Computed values

When tetragonal Zr2NbSi2 (P4/mbm) (-1.2% axial strain in the [110] direction) is calculated with rev-vdW-DF2, the calculated band gap is 0.0 eV.